Computed values

## thermal (plasma-free) ALD of Mo on Mo(321), Mo(C6H6)2 + NH3 chemistry, doses: 10 Pa for 2 s then 100 Pa for 10 s, with 5 s purges
a mean-field microkinetic model on RPBE//rev-vdW-DF2 (worse than guessing on published processes) results
remark: this model missed its lab check; every site acts as a step edge in the model; the precursor already loosens a ligand as it lands; the model has no sink for the precursor's carbon, so any that stays limits growth; saturation is unsure, as dense layers rebuild the surface; no growth of Mo, with solid Mo2C favoured; that may be false, as this functional puts deposition too far uphill
net Mo deposition per ALD cycle at 100 °C: 0.00 atoms/nm²

## thermal ALD of MoSi2 on Si-terminated tetragonal MoSi2(112) using MoI4 and then SiH4, doses: 10 Pa for 2 s then 100 Pa for 10 s, with 5 s purges
a mean-field microkinetic model on r²SCAN+rVV10//rev-vdW-DF2 (worse than guessing on published processes) results
remark: this model missed its lab check; growth from the precursor alone may be false; saturation is unsure, as dense layers rebuild the surface; self-limited growth; the amount may depend on the film's assumed reach
net Mo deposition per ALD cycle at 300 °C: 11 atoms/nm²
net Si deposition per ALD cycle at 300 °C: 22 atoms/nm²
net Mo deposition per ALD cycle at 400 °C: 17 atoms/nm²
net Si deposition per ALD cycle at 400 °C: 35 atoms/nm²

## thermal ALD of Mo3Si on Si-terminated Mo3Si(110) from Mo((CH3)3CN)2(N(CH3)2)2, then SiH2I2, doses: 10 Pa for 2 s then 100 Pa for 10 s, with 5 s purges
a mean-field microkinetic model on rev-vdW-DF2 (worse than guessing on published processes) results
remark: this model missed its lab check; growth from the precursor alone may be false; the model has no sink for the precursor's carbon, so any that stays limits growth; some by-products' volatility is assumed; saturation is unsure, as dense layers rebuild the surface; by-products leave only because the model's crowding weakens their binding; unlimited, CVD-like growth from an endless supply of gas, off the film's composition, with solid C favoured; the precursor alone deposits more if its residues can form a compound
net Mo deposition per ALD cycle at 400 °C: 100 atoms/nm²
net Si deposition per ALD cycle at 400 °C: 200 atoms/nm²